With r2SCAN+SOC, we obtain for the CsTlTe (11-20) surface in P3m1 (7.5 Å thick layer) an E_vac − E_VBM of 3.39 eV.

Calculations on NaAuPbSe2 in P2/c with BEEF-vdW yield an electron effective mass m* of 0.35 m_0.

With PBEsol+DMFT, we obtain for the neutral Zr vacancy (11-fold site) in Zr6CoSe2 in P31m (27-atom host supercell) a largest local d moment surviving at long times in the paramagnet of 0.155 μ_B and a largest instantaneous d-electron local moment of 1.476 μ_B.

With r2SCAN, we obtain for Cd at the Al position in Au7Al3 in P6_3mc (1-in-12 replacement) an electronic DOS in a window of about ±0.4 eV centered on the Fermi energy of 0.267 states/eV per atom.